Computed values

Crystal & Symmetry & System & Functional & Remark & γ (relative to bulk and molecular H$_{2}$) [J/m2] \\
\hline
(0001) 4H-Ge surface & P6$_{3}$/mmc, no. 194 & 19.7 Å film, hydrogen-capped & r2SCAN & doubtful: it includes the strain energy of another functional's geometry & 0.280 \\